{"formula": "NiAs-type MoN", "sg": "P63/mmc", "case": "at 7.5 GPa", "xc": "DFT (PBE)", "density of states within about 0.2 eV of the Fermi level [states/eV per atom]": 0.472, "mean Fermi velocity [10⁵ m/s]": 6.901}
{"formula": "Fe4Co3Ni", "sg": "Cmmm", "xc": "DFT (PBE)", "density of states within about 0.2 eV of the Fermi level [states/eV per atom]": 1.024, "spin polarisation near the Fermi level [%]": -70.66, "largest spin moment on one atom [μB]": 2.760}
{"formula": "nickel cobalt oxide NiCoO₂", "sg": "R3̄m, rhombohedral", "case": "+2.25% biaxial strain in the (0001) plane", "xc": "r2SCAN meta-GGA", "remark": "doubtful", "density of states within about 0.2 eV of the Fermi level [states/eV per atom]": 0.219}
{"formula": "SbBN2", "sg": "P-6m2", "xc": "DFT-LDA", "density of states within about 0.2 eV of the Fermi level [states/eV per atom]": 0.474, "mean Fermi velocity [10⁵ m/s]": 4.385}
{"formula": "rhenium silicide Re₂Si", "sg": "P6₃/mmc, hexagonal", "case": "on the lattice of Fe2Si", "xc": "DFT-LDA", "density of states within about 0.2 eV of the Fermi level [states/eV per atom]": 0.851}
{"formula": "rubidium palladium silver fluoride Rb₂PdAgF₆", "sg": "Fm3̄m, cubic", "xc": "rev-vdW-DF2", "density of states within about 0.2 eV of the Fermi level [states/eV per atom]": 0.381}
{"formula": "rutile CrO2", "sg": "P42/mnm", "case": "-0.8% biaxial strain in the (110) plane", "xc": "DFT (PBE)", "density of states within about 0.2 eV of the Fermi level [states/eV per atom]": 0.215, "spin polarisation near the Fermi level [%]": 100, "largest spin moment on one atom [μB]": 2.244}
{"formula": "rhenium molybdenum oxide ReMoO₆", "sg": "P4mm, tetragonal", "case": "+3% uniaxial strain along [100]", "xc": "DFT (PBEsol)", "density of states within about 0.2 eV of the Fermi level [states/eV per atom]": 0.165, "uniaxial stress, positive in tension [GPa]": 6.513}
{"formula": "Nd2PdO4", "sg": "I4/mmm", "case": "on the lattice of Nd2CuO4", "xc": "DFT (PBEsol)", "remark": "doubtful: the run may have ended in a false, metastable or unconverged electronic or spin state", "density of states within about 0.2 eV of the Fermi level [states/eV per atom]": 2.360, "spin polarisation near the Fermi level [%]": 97.54}
{"formula": "strontium titanium silicide SrTiSi₂", "sg": "Pmc2₁, orthorhombic", "case": "at 2 GPa", "xc": "DFT (PBEsol)", "density of states within about 0.2 eV of the Fermi level [states/eV per atom]": 0.840}
{"formula": "Al₃Pt₂ intermetallic", "sg": "R3̄m, rhombohedral", "case": "on the lattice of Al3Ni2", "xc": "DFT-LDA", "remark": "doubtful", "density of states within about 0.2 eV of the Fermi level [states/eV per atom]": 0.438}
{"formula": "SnGePb₄", "sg": "P3m1, trigonal", "case": "at 1.5 GPa", "xc": "DFT (PBEsol)", "density of states within about 0.2 eV of the Fermi level [states/eV per atom]": 0.216}